DFT results

1. Fe2Si3 (space group P-4c2), +0.75% biaxial strain in the (001) plane: PBEsol out-of-plane strain normal to (001) -0.540 %
2. Mg2HgSeTe2 (space group I-4m2), +2.4% biaxial strain in the (001) plane: PBEsol out-of-plane strain normal to (001) -4.033 %
3. rutile HfO2 (space group P42/mnm, no. 136), ε_biax = -1% in the (001) plane: PBE out-of-plane strain normal to (001) 0.643 %
4. LaMn2Si2 (space group I4/mmm, no. 139), ε_biax = +1.5% in the (001) plane: PBEsol out-of-plane strain normal to (001) -1.617 %